First-principles data

1. Ca5N2Se2 (C2/m): r2SCAN electron mass 10° off the c-axis 0.26 m0, electron effective mass m_e* along the b direction 0.43 m0, electron effective mass m* along a direction tilted 10° from the reciprocal axis a* 0.50 m0
2. HgAsP (R3m): r²SCAN+rVV10 m_n* parallel to the (001) plane 0.22 m0, electron effective mass along c 0.26 m0
3. YFePoO6 (P-31c): r²SCAN+U m_n* parallel to the (001) plane 0.95 m0, electron effective mass along c 1.7 m0
4. C28H22N8O6 (P-1): r²SCAN+rVV10 effective mass m_n* for electrons 10° away from [1−11] 9.9 m0, electron effective mass m_e* at 16° from a 12 m0, effective mass m_n* for electrons 14° away from [111] 49 m0